Relaxed structures from a DFT study of Si on Ga's site next to interstitial F in InGaZnO4 (P2/m)

They can include metastable forms and reference structures, such as a clean host or a free molecule. Learned potentials proposed many of the starting structures, and made any amorphous part.

A periodic cell (FGa23In24O96SiZn24), relaxed in HSE06:
169
Lattice="-6.6269 -7.6318 8.5523 -6.6422 7.5823 -8.6074 -3.3892 -9.5682 -8.6349" pbc="T T T"
O -9.583 -1.626 -15.014
O -13.325 -5.794 -12.853
O -6.716 -5.773 -12.792
O -8.359 -2.917 -12.791
O -9.951 -0.033 -12.805
O -9.989 -5.789 -12.675
O -11.625 -2.978 -12.689
O -8.313 2.816 -12.661
In -11.676 -4.86 -11.676
In -8.352 -4.836 -11.673
In -10.006 -2.004 -11.651
In -6.693 -1.954 -11.661
In -8.312 0.915 -11.631
O -11.705 -6.773 -10.691
O -6.729 -3.867 -10.665
O -8.381 -1.017 -10.669
O -8.35 -6.742 -10.529
O -10 -3.895 -10.546
Ga -13.346 -9.614 -8.652
Zn -11.693 -6.749 -8.704
Zn -6.69 -3.849 -8.683
Zn -8.34 -1.005 -8.676
Ga -6.747 -9.609 -8.573
Ga -8.363 -6.739 -8.592
Zn -5.005 -6.686 -8.639
Ga -10.018 -3.889 -8.603
Ga -5.032 -0.993 -8.588
Ga -6.671 1.861 -8.582
Ga -8.314 4.718 -8.571
O -13.432 -7.719 -8.393
O -8.398 -4.852 -8.388
O -10.062 -2 -8.435
O -6.704 3.74 -8.381
O -9.976 -7.659 -8.307
O -6.729 -7.695 -8.296
O -11.621 -4.811 -8.324
O -4.985 -4.73 -8.291
O -6.632 -1.915 -8.287
O -8.274 0.937 -8.296
O -6.907 -9.713 -6.511
O -13.288 -9.628 -6.495
O -10.048 -3.892 -6.466
O -11.694 -1.048 -6.469
O -9.991 -9.565 -6.381
O -15.211 -6.879 -6.353
O -11.644 -6.704 -6.361
O -8.424 -6.746 -6.441
O -4.487 -6.495 -6.415
O -13.271 -3.867 -6.369
O -3.35 -3.771 -6.444
O -5.047 -1.002 -6.435
O -6.695 1.846 -6.429
O -8.339 4.679 -6.431
O -6.584 -3.815 -6.313
O -8.263 -0.967 -6.343
O -9.92 1.871 -6.339
O -4.913 4.796 -6.288
Ga -14.884 -10.517 -6.182
Ga -10.03 -7.677 -6.161
Ga -11.651 -4.821 -6.165
Zn -11.655 -10.576 -6.062
Ga -8.448 -10.597 -6.148
Zn -5.142 -10.544 -6.075
Zn -6.783 -7.765 -6.078
Zn -13.395 -7.697 -6.11
Zn -8.32 -4.802 -6.077
Ga -4.921 -4.718 -6.135
Zn -9.984 -1.955 -6.069
Ga -6.643 -1.93 -6.124
Ga -8.294 0.916 -6.14
Zn -3.331 -1.872 -6.011
Zn -4.991 0.929 -6.023
Zn -6.622 3.787 -6.026
Si -3.385 -7.66 -5.892
F -4.95 -8.556 -5.691
O -8.377 -10.538 -4.214
O -10.016 -7.691 -4.22
O -11.649 -4.82 -4.225
O -5 -4.799 -4.195
O -13.297 -1.979 -4.226
O -6.653 -1.929 -4.184
O -8.296 0.911 -4.202
O -10.009 -13.406 -4.081
O -11.637 -10.537 -4.08
O -13.303 -7.67 -4.112
O -6.693 -7.608 -4.09
O -8.313 -4.786 -4.095
O -9.953 -1.931 -4.087
O -11.624 0.916 -4.068
O -3.319 -1.897 -4.027
O -4.955 0.932 -4.035
In -11.671 -12.448 -3.09
In -8.346 -12.43 -3.133
In -10.005 -9.582 -3.059
In -6.678 -9.567 -3.117
In -11.652 -6.724 -3.116
In -8.351 -6.706 -3.093
In -5.04 -6.685 -3.051
In -13.296 -3.862 -3.105
In -9.982 -3.857 -3.099
In -6.666 -3.843 -3.096
In -3.338 -3.831 -3.053
In -11.626 -1.005 -3.088
In -8.312 -0.992 -3.068
In -9.944 1.859 -3.125
In -4.987 -0.976 -3.006
In -1.67 -0.963 -3.037
In -6.631 1.872 -3.046
In -3.317 1.887 -3.039
O -11.742 -14.341 -2.1
O -6.712 -11.476 -2.096
O -8.342 -8.632 -2.104
O -10.014 -5.776 -2.1
O -3.375 -5.761 -2.064
O -11.649 -2.929 -2.1
O -5.021 -2.922 -2.075
O -6.678 -0.035 -2.068
O -8.271 -14.298 -2.047
O -9.979 -11.495 -1.966
O -11.666 -8.618 -1.982
O -5.012 -8.605 -1.988
O -13.289 -5.762 -1.977
O -6.676 -5.743 -1.963
O -8.318 -2.905 -1.971
O -9.956 -0.021 -1.96
O -1.679 -2.864 -1.904
O -3.306 -0.005 -1.881
O -9.948 -15.26 -0.112
Ga -8.381 -14.357 -0.133
Zn -6.692 -11.484 -0.107
Zn -8.325 -8.608 -0.114
Zn -9.978 -5.764 -0.111
Zn -3.349 -5.739 -0.071
Zn -11.615 -2.912 -0.116
Zn -5.008 -2.911 -0.09
Zn -13.228 -0.036 -0.073
Zn -6.658 -0.03 -0.08
Ga -9.995 -11.472 -0.028
Ga -5.032 -8.616 -0.016
Ga -6.684 -5.763 -0.016
Ga -8.323 -2.911 -0.027
O -10.042 -9.584 0.122
O -8.399 -12.507 0.216
O -11.693 -6.744 0.165
O -5.068 -6.738 0.161
O -6.723 -3.888 0.177
O -8.359 -1.037 0.15
O -4.977 -0.982 0.218
O -6.627 -9.543 0.278
O -8.281 -6.681 0.274
O -9.919 -3.834 0.295
O -3.28 -3.796 0.327
O -11.533 -0.996 0.28
O -1.688 -0.972 0.321
O -6.692 -5.786 2.132
O -8.242 -8.558 2.249
O -8.335 -2.925 2.154
O -9.897 -5.719 2.263
O -4.955 -2.887 2.272
Ga -6.65 -9.563 2.445
Zn -8.362 -12.475 2.498
Ga -8.287 -6.686 2.478
Ga -9.94 -3.835 2.453
Ga -3.309 -3.824 2.456
Zn -4.999 -6.699 2.563
Zn -6.659 -3.875 2.574
O -8.288 -6.688 4.417
In -6.631 -5.733 5.644
O -6.654 -7.704 6.521

A periodic cell (FGa23In24O96SiZn24, charge +2, net moment 2 μB), relaxed in HSE06:
169
Lattice="-6.6269 -7.6318 8.5523 -6.6422 7.5823 -8.6074 -3.3892 -9.5682 -8.6349" pbc="T T T"
O -9.674 -2.056 -14.902
Si -8.34 -2.914 -14.434
O -13.341 -5.766 -12.88
O -6.746 -5.732 -12.837
O -8.359 -2.938 -12.789
O -10 -0.119 -12.816
O -9.98 -5.754 -12.739
O -11.601 -2.911 -12.72
O -8.313 2.801 -12.646
In -11.671 -4.834 -11.727
In -8.335 0.866 -11.697
In -8.373 -4.861 -11.608
In -10.044 -1.958 -11.593
In -6.647 -1.951 -11.579
O -11.708 -6.757 -10.75
O -6.723 -3.89 -10.67
O -8.362 -1.05 -10.669
O -8.382 -6.758 -10.587
O -10.022 -3.88 -10.573
Ga -6.875 -9.404 -8.777
Zn -11.652 -6.689 -8.765
Ga -14.969 -6.748 -8.651
Zn -5.05 -6.714 -8.683
Zn -6.679 -3.886 -8.665
Zn -8.342 -1.061 -8.669
Zn -9.988 1.789 -8.695
Ga -8.432 -6.667 -8.629
Ga -10.044 -3.867 -8.606
Ga -4.995 -1.063 -8.573
Ga -6.642 1.667 -8.639
Ga -8.215 4.449 -8.585
F -6.886 5.778 -8.576
O -8.43 -4.814 -8.463
O -13.332 -7.718 -8.385
O -6.835 -7.59 -8.4
O -10.081 -1.994 -8.445
O -9.991 -7.633 -8.329
O -11.636 -4.793 -8.329
O -4.971 -4.793 -8.296
O -6.618 -1.948 -8.302
O -8.278 0.867 -8.275
O -6.623 3.459 -8.309
O -5.35 -9.923 -7.946
O -14.988 -6.765 -6.48
O -10.049 -3.901 -6.47
O -11.693 -1.046 -6.455
O -8.331 4.684 -6.54
O -13.61 -9.771 -6.374
O -8.426 -6.706 -6.445
O -3.391 -3.895 -6.432
O -5.036 -1.07 -6.417
O -9.984 -9.527 -6.347
O -11.615 -6.701 -6.333
O -4.937 -6.691 -6.324
O -6.613 -3.854 -6.345
O -13.25 -3.844 -6.349
O -8.262 -1.014 -6.326
O -6.685 1.762 -6.333
O -9.901 1.877 -6.334
O -4.937 5.065 -6.292
Ga -8.381 -10.522 -6.17
O -6.755 -9.559 -6.204
Zn -11.698 -10.526 -6.09
Zn -4.971 -10.546 -6.066
Zn -13.318 -7.713 -6.099
Ga -9.999 -7.648 -6.133
Zn -6.697 -7.582 -6.071
Ga -3.305 -7.647 -6.132
Ga -11.649 -4.819 -6.148
Ga -4.989 -4.805 -6.114
Zn -9.995 -1.969 -6.072
Ga -6.643 -1.974 -6.139
Ga -8.295 0.877 -6.148
Zn -4.971 0.877 -6.052
Zn -6.647 3.713 -6.08
Zn -8.345 -4.79 -6.017
Zn -3.321 -1.963 -6.034
O -8.375 -10.544 -4.231
O -9.992 -7.667 -4.195
O -11.646 -4.818 -4.202
O -5.011 -4.793 -4.17
O -13.306 -1.979 -4.217
O -6.651 -1.978 -4.191
O -8.314 0.894 -4.21
O -9.992 -13.371 -4.121
O -11.663 -10.518 -4.114
O -13.283 -7.729 -4.122
O -6.669 -7.614 -4.08
O -9.966 -1.955 -4.089
O -11.622 0.919 -4.115
O -4.948 0.916 -4.065
O -8.307 -4.775 -4.04
O -3.302 -1.943 -4.04
In -6.692 -9.559 -3.151
In -11.646 -1.002 -3.154
In -9.957 1.893 -3.189
In -11.668 -12.44 -3.119
In -8.351 -12.432 -3.091
In -9.993 -9.582 -3.101
In -11.636 -6.733 -3.117
In -8.337 -6.701 -3.051
In -5.022 -6.697 -3.081
In -13.298 -3.889 -3.104
In -9.987 -3.852 -3.064
In -8.291 -1.01 -3.148
In -4.996 -1 -3.098
In -6.644 1.862 -3.123
In -3.321 1.908 -3.121
In -3.346 -3.853 -3.026
In -6.664 -3.848 -3.019
O -11.711 -14.37 -2.131
O -6.695 -11.47 -2.131
O -8.347 -8.637 -2.1
O -10.021 -5.758 -2.058
O -3.362 -5.796 -2.07
O -11.67 -2.896 -2.092
O -6.667 -0.05 -2.084
O -9.924 -0.004 -2.072
O -8.33 -14.36 -1.985
O -10.007 -11.493 -1.992
O -11.625 -8.638 -1.968
O -5.051 -8.598 -1.959
O -13.297 -5.841 -2.01
O -5.013 -2.881 -2.036
O -3.312 -0.008 -1.976
O -6.663 -5.744 -1.934
O -8.341 -2.858 -1.918
O -1.688 -2.904 -1.882
Zn -10.063 -17.079 -0.174
Ga -9.765 0.083 -0.235
Zn -6.685 -11.452 -0.14
Zn -8.331 -8.608 -0.119
Zn -9.99 -5.737 -0.077
Zn -11.696 -2.928 -0.134
Zn -4.974 -2.856 -0.057
Zn -6.625 0.015 -0.105
Ga -9.998 -11.511 -0.042
Ga -5.051 -8.606 -0.011
Ga -6.681 -5.737 0.002
Ga -8.335 -2.872 0.012
O -11.348 -0.82 0.05
O -8.378 -12.465 0.139
O -10.014 -9.64 0.165
O -11.65 -6.83 0.192
O -5.075 -6.731 0.202
O -6.722 -3.846 0.185
O -9.933 -15.237 0.322
O -6.637 -9.535 0.297
O -8.284 -6.669 0.296
O -3.275 -3.848 0.295
O -8.331 -0.955 0.255
O -9.977 -3.766 0.358
O -4.927 -0.872 0.358
O -6.7 -5.747 2.133
O -8.332 -2.879 2.133
O -9.915 -5.676 2.245
O -4.913 -2.826 2.206
O -8.26 -8.564 2.255
Ga -6.654 -9.546 2.428
Ga -8.301 -6.677 2.423
Ga -9.941 -3.78 2.423
Ga -3.304 -3.817 2.422
Zn -8.309 -12.411 2.528
Zn -4.994 -6.683 2.5
Zn -6.629 -3.819 2.527
O -8.302 -6.689 4.369
In -8.292 -8.611 5.468
In -6.639 -5.719 5.488
O -6.674 -7.624 6.503

A periodic cell (FGa23In24O96SiZn24, charge +1, net moment 1 μB), relaxed in HSE06:
169
Lattice="-6.6269 -7.6318 8.5523 -6.6422 7.5823 -8.6074 -3.3892 -9.5682 -8.6349" pbc="T T T"
O -9.667 -2.039 -14.864
Si -8.305 -2.9 -14.478
O -13.339 -5.774 -12.874
O -6.733 -5.746 -12.83
O -8.374 -2.947 -12.799
O -10.004 -0.109 -12.809
O -9.989 -5.765 -12.746
O -11.61 -2.92 -12.721
O -8.314 2.789 -12.659
In -11.67 -4.839 -11.723
In -8.333 0.866 -11.686
In -8.373 -4.855 -11.643
In -10.036 -1.966 -11.619
In -6.655 -1.961 -11.624
O -11.704 -6.756 -10.742
O -6.728 -3.89 -10.675
O -8.359 -1.057 -10.672
O -8.386 -6.748 -10.597
O -10.022 -3.884 -10.576
Zn -16.472 -9.511 -8.785
Ga -6.872 -9.403 -8.757
Zn -11.678 -6.73 -8.751
Zn -5.044 -6.745 -8.675
Zn -6.679 -3.891 -8.675
Zn -8.336 -1.056 -8.677
Zn -9.991 1.782 -8.693
F -7.065 5.838 -8.664
Ga -14.957 -6.756 -8.643
Ga -8.444 -6.666 -8.641
Ga -10.048 -3.872 -8.614
Ga -4.999 -1.062 -8.577
Ga -6.627 1.701 -8.618
Ga -8.223 4.413 -8.611
O -8.433 -4.815 -8.455
O -13.352 -7.764 -8.391
O -6.85 -7.58 -8.411
O -10.076 -1.998 -8.445
O -9.992 -7.641 -8.332
O -11.635 -4.812 -8.331
O -4.975 -4.806 -8.291
O -6.619 -1.953 -8.294
O -8.268 0.878 -8.283
O -6.595 3.507 -8.313
O -5.322 -9.79 -7.887
O -14.986 -6.772 -6.471
O -10.053 -3.9 -6.472
O -11.691 -1.046 -6.464
O -8.338 4.688 -6.544
O -8.431 -6.709 -6.437
O -3.395 -3.897 -6.431
O -5.038 -1.064 -6.417
O -6.678 1.777 -6.366
O -9.981 -9.534 -6.348
O -11.615 -6.711 -6.343
O -4.94 -6.702 -6.324
O -6.615 -3.855 -6.342
O -13.246 -3.845 -6.349
O -8.261 -1.007 -6.333
O -9.898 1.878 -6.342
Ga -8.374 -10.518 -6.155
O -13.536 -9.74 -6.223
O -6.779 -9.554 -6.193
Ga -11.647 -4.829 -6.154
Ga -8.287 0.885 -6.152
O -4.917 5.048 -6.244
Zn -11.69 -10.532 -6.081
Zn -4.982 -10.537 -6.068
Zn -13.316 -7.727 -6.091
Ga -10 -7.657 -6.129
Ga -3.303 -7.661 -6.134
Zn -6.705 -7.598 -6.067
Ga -4.994 -4.816 -6.122
Zn -9.994 -1.968 -6.067
Ga -6.644 -1.974 -6.141
Zn -6.633 3.743 -6.093
Zn -8.348 -4.793 -6.024
Zn -3.323 -1.961 -6.035
Zn -4.969 0.882 -6.049
O -8.387 -10.558 -4.211
O -9.995 -7.676 -4.189
O -11.642 -4.836 -4.213
O -5.015 -4.798 -4.176
O -13.302 -1.976 -4.219
O -6.651 -1.975 -4.193
O -8.296 0.901 -4.22
O -9.989 -13.378 -4.117
O -11.638 -10.536 -4.093
O -13.278 -7.707 -4.102
O -6.67 -7.61 -4.07
O -9.962 -1.955 -4.089
O -11.611 0.916 -4.115
O -4.946 0.915 -4.062
O -8.309 -4.779 -4.045
O -3.302 -1.936 -4.044
In -6.694 -9.564 -3.161
In -9.949 1.883 -3.172
In -11.666 -12.449 -3.107
In -8.35 -12.441 -3.082
In -9.993 -9.59 -3.08
In -11.637 -6.736 -3.099
In -8.338 -6.704 -3.051
In -5.021 -6.703 -3.077
In -13.297 -3.897 -3.12
In -9.99 -3.855 -3.069
In -11.633 -1.002 -3.106
In -8.29 -1.005 -3.138
In -4.993 -1.001 -3.091
In -6.642 1.863 -3.113
In -3.318 1.903 -3.112
In -3.351 -3.86 -3.047
In -6.668 -3.849 -3.024
O -11.708 -14.377 -2.125
O -6.693 -11.473 -2.126
O -8.345 -8.64 -2.093
O -10.015 -5.763 -2.058
O -3.365 -5.797 -2.068
O -11.676 -2.925 -2.115
O -6.658 -0.053 -2.081
O -9.901 0 -2.082
O -8.325 -14.359 -1.982
O -10.003 -11.508 -1.972
O -11.634 -8.648 -1.966
O -5.045 -8.609 -1.963
O -13.297 -5.83 -1.995
O -5.015 -2.888 -2.042
O -3.305 -0.017 -1.96
O -6.663 -5.743 -1.933
O -8.337 -2.867 -1.923
O -1.707 -2.945 -1.915
Ga -9.892 -0.013 -0.212
Zn -6.679 -11.458 -0.137
Zn -8.33 -8.61 -0.11
Zn -9.99 -5.722 -0.075
Zn -4.978 -2.853 -0.06
Zn -11.681 -2.806 -0.14
Zn -6.654 0.002 -0.095
Ga -10 -11.521 -0.03
Ga -5.048 -8.612 -0.017
Ga -6.682 -5.736 0.003
Ga -8.341 -2.87 0.014
O -11.402 -0.887 0.143
O -8.372 -12.469 0.153
O -10.019 -9.644 0.168
O -11.644 -6.828 0.186
O -5.076 -6.736 0.197
O -6.721 -3.846 0.186
O -8.356 -0.966 0.249
O -9.923 -15.236 0.317
O -6.635 -9.54 0.294
O -8.285 -6.667 0.296
O -3.283 -3.853 0.29
O -4.928 -0.877 0.349
O -9.977 -3.766 0.356
O -6.696 -5.751 2.135
O -8.325 -2.887 2.144
O -8.258 -8.567 2.245
O -9.916 -5.677 2.245
O -4.91 -2.826 2.211
Ga -6.649 -9.547 2.437
Ga -8.302 -6.677 2.424
Ga -9.943 -3.776 2.42
Ga -3.302 -3.815 2.43
Zn -8.307 -12.421 2.519
Zn -4.99 -6.688 2.51
Zn -6.626 -3.82 2.531
O -8.309 -6.695 4.365
In -8.284 -8.617 5.484
In -6.636 -5.725 5.485
O -6.675 -7.612 6.484

A periodic cell (FGa23In24O96SiZn24), relaxed in HSE06:
169
Lattice="-6.6269 -7.6318 8.5523 -6.6422 7.5823 -8.6074 -3.3892 -9.5682 -8.6349" pbc="T T T"
O -9.768 -2.016 -14.873
O -13.353 -5.789 -12.853
O -8.398 -2.94 -12.928
O -6.718 -5.768 -12.821
O -10.005 -0.068 -12.817
O -10.002 -5.786 -12.741
O -11.661 -2.899 -12.74
O -8.305 2.807 -12.656
In -11.681 -4.834 -11.752
In -8.376 -4.826 -11.73
In -10.02 -1.974 -11.729
In -8.336 0.895 -11.658
O -11.716 -6.751 -10.724
O -6.751 -3.86 -10.717
O -8.367 -1.061 -10.719
O -8.379 -6.717 -10.589
O -10.017 -3.873 -10.613
Zn -11.669 -6.724 -8.736
Zn -5.041 -6.728 -8.682
Ga -10.031 -3.877 -8.658
Zn -6.691 -3.867 -8.722
Zn -8.338 -1.045 -8.726
Ga -6.795 -9.534 -8.611
Ga -14.993 -6.768 -8.636
Ga -8.392 -6.705 -8.642
Ga -5.029 -1.034 -8.599
Ga -6.677 1.769 -8.576
Ga -8.237 4.766 -8.584
O -13.367 -7.753 -8.387
O -6.789 -7.664 -8.42
O -8.419 -4.83 -8.446
O -10.063 -2.005 -8.435
O -9.975 -7.638 -8.334
O -11.62 -4.798 -8.339
O -4.991 -4.787 -8.301
O -6.635 -1.943 -8.296
O -8.286 0.873 -8.291
O -6.69 3.571 -8.232
O -15.008 -6.759 -6.496
O -8.411 -6.714 -6.456
O -10.047 -3.897 -6.458
O -11.692 -1.04 -6.46
O -6.817 -9.538 -6.362
O -11.606 -6.694 -6.365
O -3.403 -3.882 -6.436
O -13.247 -3.835 -6.367
O -5.047 -1.046 -6.431
O -9.897 1.894 -6.351
O -8.324 4.718 -6.43
O -9.984 -9.523 -6.344
O -4.953 -6.69 -6.337
O -6.612 -3.835 -6.332
O -8.264 -0.997 -6.32
O -6.695 1.755 -6.35
Si -14.924 -10.508 -6.192
O -4.899 4.989 -6.241
Zn -11.679 -10.533 -6.083
Ga -8.375 -10.503 -6.133
Zn -5.076 -10.49 -6.124
O -13.482 -9.673 -6.139
Zn -13.316 -7.678 -6.084
Ga -3.32 -7.654 -6.137
Ga -9.992 -7.648 -6.136
Ga -11.642 -4.814 -6.149
Zn -8.337 -4.791 -6.06
Ga -5.002 -4.804 -6.126
Zn -9.987 -1.963 -6.082
Ga -6.649 -1.956 -6.132
Ga -8.308 0.881 -6.129
Zn -6.645 3.739 -6.099
Zn -6.707 -7.619 -6.046
Zn -3.339 -1.943 -6.027
Zn -4.979 0.886 -6.025
O -8.381 -10.534 -4.192
O -9.995 -7.66 -4.195
O -11.656 -4.831 -4.214
O -5.011 -4.798 -4.181
O -13.311 -1.969 -4.202
O -6.654 -1.954 -4.182
O -8.335 0.897 -4.182
O -9.992 -13.366 -4.114
O -11.618 -10.537 -4.099
O -13.284 -7.642 -4.101
O -6.662 -7.616 -4.061
O -8.292 -4.785 -4.067
O -9.954 -1.93 -4.098
O -11.594 0.919 -4.113
O -3.321 -1.908 -4.049
O -4.962 0.926 -4.041
In -13.322 -9.591 -3.202
In -11.674 -12.439 -3.104
In -8.35 -12.43 -3.086
In -10.003 -9.574 -3.071
In -6.691 -9.558 -3.116
In -11.644 -6.718 -3.074
In -8.333 -6.704 -3.056
In -5.014 -6.696 -3.06
In -13.298 -3.868 -3.064
In -9.965 -3.863 -3.113
In -3.351 -3.838 -3.055
In -11.654 -1.011 -3.115
In -8.312 -1.002 -3.105
In -9.968 1.877 -3.119
In -6.651 1.871 -3.088
In -6.659 -3.84 -3.042
In -4.995 -0.982 -3.045
In -1.681 -0.963 -3.017
In -3.329 1.892 -3.047
O -11.705 -14.351 -2.121
O -6.693 -11.477 -2.112
O -8.351 -8.628 -2.079
O -10 -5.766 -2.064
O -3.369 -5.768 -2.055
O -11.577 -2.958 -2.127
O -6.693 -0.042 -2.066
O -8.34 -14.346 -1.97
O -10.006 -11.496 -1.971
O -11.664 -8.641 -1.989
O -5.015 -8.607 -1.971
O -13.303 -5.783 -1.966
O -5.022 -2.894 -2.044
O -9.994 -0.049 -1.982
O -6.663 -5.739 -1.935
O -8.316 -2.87 -1.925
O -1.752 -2.91 -1.937
O -3.337 -0.007 -1.918
F -13.252 -1.932 -0.673
Zn -6.68 -11.46 -0.124
Zn -8.331 -8.608 -0.093
Zn -9.993 -5.743 -0.079
Zn -3.319 -5.713 -0.066
Zn -11.636 -2.901 -0.11
Zn -4.961 -2.863 -0.058
Ga -9.94 -0.017 -0.118
Zn -6.657 0.001 -0.081
Ga -10.009 -11.502 -0.032
Ga -5.028 -8.603 -0.029
Ga -6.672 -5.741 0.003
Ga -8.321 -2.877 0.011
O -8.39 -12.468 0.154
O -10.041 -9.621 0.155
O -11.681 -6.794 0.168
O -5.057 -6.721 0.194
O -6.708 -3.854 0.2
O -9.953 -15.291 0.308
O -6.622 -9.528 0.28
O -8.278 -6.664 0.299
O -9.944 -3.785 0.346
O -3.239 -3.77 0.328
O -8.381 -0.973 0.26
O -4.975 -0.917 0.331
O -1.857 -0.877 0.378
O -11.41 -0.863 0.569
O -8.323 -2.893 2.147
O -8.257 -8.568 2.237
O -6.697 -5.756 2.15
O -9.923 -5.687 2.235
O -4.911 -2.816 2.26
Ga -6.647 -9.539 2.446
Ga -8.306 -6.677 2.44
Ga -9.936 -3.79 2.44
Ga -3.286 -3.792 2.429
Zn -8.314 -12.408 2.526
Zn -4.979 -6.679 2.511
Zn -6.616 -3.817 2.531
O -8.327 -6.688 4.374
In -6.639 -5.708 5.471
O -6.663 -7.549 6.47
Zn -6.643 -7.63 8.49
